According to r²SCAN, the point defect Zn_Al (site 2 of 4) in Hf₃NbAl₈ [Cm] (1 of 24 replaced) has a unit-cell parameter a of 9.042 Å, a cell parameter along the b axis of 5.221 Å, a c-axis length of 9.009 Å, an average distance from the impurity site to the 6 nearest atoms of 2.575 Å and a relative change in volume per atom of -0.358 %.
According to PBEsol, the (110) surface of Mg4In2N [I41/amd] (7.7 Å film) has a surface formation energy of 1.04 J/m².
At the SevenNet-l3i5 (machine-learned potential) level, a (0 0 1) slab of Ca₂Ni [Cmcm] (11.9-Å-thick slab) shows a surface formation energy of 0.45 J/m².
According to r²SCAN+rVV10, a (0 1 0) slab of PbTiO₃ [C2/m] (5.7-Å-thick slab) has an E_vac − E_CBM of 2.79 eV.
At the r²SCAN+D4 level, Sr₄Cu₄SOSe₂F₄ [I4mm] (remark: doubtful) shows a direction-averaged hole mass mh (harmonic mean) of 1.043 m₀.
According to PBEsol, a (0 1 0) slab of Ga₃NP₂ [Imm2] (16.4-Å-thick slab) has a surface formation energy of 0.89 J/m².
According to r²SCAN, RbBi₂ [Fd3̄m] has a unit-cell parameter a of 9.603 Å. Experiment gives it a = 9.601 Å (C15 Cu2Mg type).
At the PBEsol level, the point defect Sb_S (next to 3 In and 1 Mg) in MgMnIn₄S₈ [R3m] (1 of 16 replaced) (remark: not the ground state) shows an electronic density of states near the Fermi level (within about 0.4 eV) of 0.220 states/eV per atom, a near-EF spin polarization of 61.00 %, a net spin magnetic moment per cell of 8.955 μ_B and a largest single-site spin moment (m_max) of 4.042 μ_B.
At the AM05 level, a (0001) slab of Fe (thickness ~8 Å, Ag replacing the outermost Fe atoms) shows a net spin moment of 0.22 Bohr magnetons per atom.
According to TM, the point defect V_Co⁰ in Co₃Si [Pm3̄m] (periodic cell with 32 atoms) has an electronic density of states near the Fermi level (within about 0.4 eV) of 1.267 states/eV per atom, a near-EF spin polarization of -63.55 %, a net spin magnetic moment per cell of 24.38 μ_B and a largest single-site spin moment (m_max) of 1.327 μ_B.
At the HSE06 level, RhCuAl₂ [Cmme] shows an electronic density of states near the Fermi level (within about 0.4 eV) of 0.074 states/eV per atom.
According to PBEsol, Cu substituting for Fe in L10 FePt [P4/mmm] (1 in 16) has a unit-cell parameter a of 2.696 Å, a c-axis length of 3.697 Å, an average distance from the impurity site to the 12 nearest atoms of 2.679 Å and a relative change in volume per atom of 0.015 %.
According to PET-OMat-S (machine-learned potential), the point defect Mg_Ca in orthorhombic CaTiO₃ (1 of 8 replaced) has a substitution energy of 1.67 eV.
At the MS-PBEl level, a (0 0 1) slab of aragonite (CaCO₃) (7.9-Å-thick slab) shows an ionization potential (IP) of 5.02 eV.
At the r²SCAN level, the point defect Te_S (site 2 of 3) in V₅S₈ [C2/m] (1 of 16 replaced) (remark: doubtful) shows a unit-cell parameter a of 11.45 Å, a cell parameter along the b axis of 6.735 Å, a c-axis length of 8.154 Å, an average distance from the impurity site to the 3 nearest atoms of 2.673 Å and a relative change in volume per atom of 3.848 %.
At the r²SCAN+D3(BJ) level, the point defect F_O (site 3 of 3) in CaLa₂ZrO₆ [P2₁/c] (1 of 24 replaced) shows a theoretical largest gap near EF of 4.338 eV and a theoretical ε(lowest unoccupied) − ε(highest occupied) of 0.436 eV.
According to r²SCAN+SOC, CaPdCuZn [R3m] has an electronic density of states near the Fermi level (within about 0.4 eV) of 0.395 states/eV per atom.
At the r²SCAN+rVV10 level, a neutral Cu interstitial in PtNi3O6 [R3] (40-atom cell) (remark: doubtful) shows a net spin magnetic moment per cell of 1 μ_B and a largest single-site spin moment (m_max) of 1.644 μ_B.
At the TM level, Au₄SiGeO₆ [P1] shows a median optical transition energy of 5.461 eV.
According to rVV10, the point defect Ta_W (site 2 of 2) in Nb₂W₂S₇Te [P3m1] (1 of 6 replaced) has a substitution energy of -1.11 eV.
At the PET-OMAD-S (machine-learned potential) level, Cd substituting for Pd (next to 6 Au and 6 Pd) in Pd5Au6 [C2/m] (1 in 15) shows a substitution energy of -0.83 eV.
At the PBEsol+U level, ErZn₂ [Imma] shows a net spin moment of 1.04 Bohr magnetons per atom.
At the r²SCAN level, the point defect Pb_In in Hf₂TiInC [P2/m] (1 of 6 replaced) shows an electronic density of states near the Fermi level (within about 0.4 eV) of 0.604 states/eV per atom.
At the r²SCAN level, the point defect S_O (site 1 of 3) in Rb₂NaMnO₄ [P2₁/m] (1 of 16 replaced) shows a theoretical largest gap near EF of 1.524 eV and a theoretical ε(lowest unoccupied) − ε(highest occupied) of 1.524 eV.
According to r²SCAN, a (1 0 0) slab of V₃PtN [C2/m] (17.6-Å-thick slab) has an electronic density of states near the Fermi level (within about 0.2 eV) of 0.812 states/eV per atom.
According to PET-OMAD-S (machine-learned potential), Nb₂W₆Mo₃ [C2/m] has a lowest optical-branch frequency at the BZ center (negative for an imaginary mode) of 57.11 1/cm.
At the HSE06 level, Ti3VC2N2 [Cm] shows a theoretical electronic band gap of 0.00 eV.
According to HSE06, Ir substituting for In in delafossite AgInO2 [R-3m] (1 in 7) (remark: doubtful) has a theoretical largest gap near EF of 0.972 eV. Measurements on undoped AgInO2 (α, delafossite, R-3m) find a band gap of 1.9 eV.
At the HSE06 level, Zn₂GaNO₂ [Cmc2₁] shows a formation energy of -1.20 eV atom⁻¹.
According to PET-OMat-S (machine-learned potential), the point defect V_S⁰ (site 2 of 4) in HgZn₄S₄Se [Cm] (30-atom simulation cell, with respect to the elemental phases) has a ΔEf of 0.92 eV.
At the optB88-vdW level, the point defect Pt_Ir in IrGe₄ [P3₁21] (1 of 6 replaced) (remark: doubtful: it includes the strain energy of another functional's geometry) shows a substitution energy of -0.11 eV.
According to SG4, a (0 1 0) slab of Ca₂CdSb₂ [Pnma] (9.2-Å-thick slab) has an E_vac − E_CBM of 3.25 eV.